Q: What does r2SCAN give for a crystalline HfMo gate electrode on a-HfO₂, interfacial oxygen 4.5 nm⁻² (remark: a learned potential made the glass)?
A: The workfunction of the detached gate metal is 4.109 eV and the unrelaxed work of separation is 3.096 J/m².

Task: estimate the r2SCAN result for a crystalline Ti₃AlN₄ gate electrode on a-HfSiO₄, interfacial oxygen 7 nm⁻² (remark: a learned potential made the glass).
Answer: workfunction of the detached gate metal 5.718 eV

Task: estimate the r2SCAN result for a Nb₃Ru gate electrode on a-HfO₂ (remark: a learned potential made the glass).
Answer: workfunction of the detached gate metal 3.870 eV and unrelaxed work of separation 3.202 J/m²

Q: What does r2SCAN give for a crystalline NbN gate electrode on a-Al₂O₃, interfacial oxygen 2 nm⁻² (remark: a learned potential made the glass)?
A: The workfunction of the detached gate metal is 4.823 eV and the unrelaxed work of separation is 2.767 J/m².

Q: What does r2SCAN give for a crystalline TiAlN₂ gate electrode on a-Al₂O₃, interfacial oxygen 2 nm⁻² (remark: a learned potential made the glass)?
A: The workfunction of the detached gate metal is 4.602 eV and the unrelaxed work of separation is 3.813 J/m².

Task: estimate the r2SCAN result for a crystalline TiWC₂ gate electrode on a-HfSiO₄, interfacial oxygen 7 nm⁻² (remark: a learned potential made the glass).
Answer: workfunction of the detached gate metal 5.281 eV

Task: estimate the r2SCAN result for a crystalline VZrC₂ gate electrode on a-Al₂O₃, interfacial oxygen 7 nm⁻² (remark: a learned potential made the glass).
Answer: workfunction of the detached gate metal 4.782 eV

Task: estimate the r2SCAN result for a crystalline MoScN₂ gate electrode on a-ZrO₂, interfacial oxygen 4.5 nm⁻² (remark: a learned potential made the glass).
Answer: workfunction of the detached gate metal 5.037 eV

Q: What does r2SCAN give for crystalline ZrC on amorphous ZrO2 with 7 O/nm² between them (remark: a learned potential made the glass)?
A: The workfunction of the detached gate metal is 5.072 eV.

Q: What does r2SCAN give for a crystalline Zr₃WN₄ gate electrode on a-ZrO₂, interfacial oxygen 7 nm⁻² (remark: a learned potential made the glass)?
A: The workfunction of the detached gate metal is 4.911 eV.

Q: What does r2SCAN give for crystalline TaVN2 on amorphous Al2O3 with 4.5 O/nm² between them (remark: a learned potential made the glass)?
A: The workfunction of the detached gate metal is 5.725 eV.

Q: What does r2SCAN give for largely disordered Al3Hf on amorphous HfO2 with 7 O/nm² between them (remark: a learned potential made the glass)?
A: The workfunction of the detached gate metal is 4.513 eV.